Computed values

## HfZrO4 in Pc, nearest-neighbor Al_Hf–Ta_Hf pair, polar orthorhombic phase, Hf and Zr in alternate (001) planes, charge -1, spin 1/2, about C1 symmetry, nucleus: Zr with 7 O at 2.02 to 2.31 Å, 3.43 Å from the atom with the most spin
PBEsol on HSE06 geometries results
remark: hardly checked against measurements for such a metal; the isotropic part lacks core polarization
⁹¹Zr dipolar hyperfine term T (A∥ = a_iso + 2T): -0.75 MHz

## monoclinic ZrO2 in P21/c, Tc on Zr's site, charge -3, spin 1, about C1 symmetry, nucleus: Zr with 7 O at 2.05 to 2.29 Å, 3.19 Å from the atom with the most spin
r2SCAN on HSE06 geometries results
remark: hardly checked against measurements for such a metal; this charge is never the stable one; the ground state is unsure; the isotropic part lacks core polarization; in a test radical the isotropic part was over 25% off the all-electron value
⁹¹Zr dipolar hyperfine term T (A∥ = a_iso + 2T): 0.36 MHz